DFT results

| compound | space group | case | functional | total magnetic moment per cell [μ_B] | maximum local spin moment [μ_B] |
|---|---|---|---|---|---|
| Mg3MnTe4 | P-4m2 | neutral Te vacancy (next to 4 Mg), 32-atom cell | DFT (PBE) | 0.003 | 4.191 |